Calculated properties

Zr₃TeO₈ in No. 2, neutral vacant Zr site; r2SCAN; vacancy-induced Δμ_tot 0.00 Bohr magnetons
Y₃In₂ in No. 127; r2SCAN; mass density 5.68 g cm⁻³; energy relative to competing phases 51 meV per atom; E_coh 3.97 eV per atom; density of states at the Fermi level 0.69 per eV per atom
HfTe₂ (hafnium ditelluride) in No. 165; optB86b-vdW; mass density 7.57 g cm⁻³; energy relative to competing phases 27 meV per atom; density of states at the Fermi level 0.34 per eV per atom
NiPtAl2 in Fm-3m, (110) surface, no spin; r2SCAN; vacuum work function 4.83 eV
CuTaO₄ in No. 74; r2SCAN+U+rVV10; formation enthalpy -1.99 eV per atom
Ti9C6Sb2 in C2/m; r2SCAN; formation enthalpy -0.89 eV per atom
Zr₄CuAl₇ in No. 164; r2SCAN; mass density 4.95 g cm⁻³; energy relative to competing phases -1 meV per atom; E_coh 4.91 eV per atom; density of states at the Fermi level 0.48 per eV per atom
Cs₂GaAlTe₄ in No. 15; r2SCAN+rVV10; modulus of elasticity in shear 9 GPa; Young's modulus (Y) 24 GPa